Calculated properties

With r2SCAN on r2SCAN+rVV10 geometries, we obtain for an N atom (in C2H6N; bonded to 2 C, and to Si of the surface) of reacted SiH(NMe2)3 (split into C4H13N2Si (on Si) and C2H6N (on Si)) on bare Si(100) p(2×2) surface with tilted dimers (surface coverage 0.85 nm⁻²) (remark: other products may be lower) a Bader charge of N (ground state) of -1.52 e, a Bader charge of N (with the core hole, counting its charge) of -1.35 e and an adsorbate's gain of Bader electrons with the core hole (which overstates the charge transfer) of 0.22. Calculations on a Ga atom (neighbours O at 1.91, 1.91, 1.93 and 2.00 Å; nearest metal Ga at 2.92 Å; 1.89 Å from the defect) with the most spin in its sphere at an O vacancy (charge +1; the missing O was bonded to 3 Ga; nearest metals Ga at 1.7 Å, Ga at 1.9 Å, Ga at 2.4 Å, Ga at 3.3 Å and Ga at 3.6 Å) in Ga₂O₃ in the amorphous state with LAK on r2SCAN geometries (remark: a learned potential made the glass; this form is never the stable one in HSE06) yield a net s spin on the atom (in its PAW sphere) of 0.055 electrons, a net p spin on the atom (in its PAW sphere) of 0.049 electrons and a net d spin on the atom (in its PAW sphere) of 0.009 electrons. Calculations on the Siᵢ defect in molybdenite (molybdenum disulfide) in P6₃/mmc, No. 194 with G0W0 from r2SCAN + r2SCAN+rVV10 relaxation energies (remark: a lower state may be missing; not converged with the cell's size; not checked against measurements) yield a transition level above valence band (+2/+1) of 0.67 eV. With r2SCAN ΔSCF on r2SCAN+rVV10 geometries, we obtain for a C atom (in C13H17HfO; bonded to H, 2 C and Hf; one of 8 alike) of the adsorbed product of the step N-H* + Hf(MeCp)2Me(OMe) → N-Hf(MeCp)2(OMe)* + CH4 on β-Si3N4(0001) with 6.0 NH2 and 6.0 NH per nm² (coverage 0.67 per nm²) (remark: its lab check passed, but had no case like this; the product may have lower forms) a core-level C 1s binding energy (from the vacuum level of the adsorbate-free surface, calibrated to one measured line) of 288.76 eV.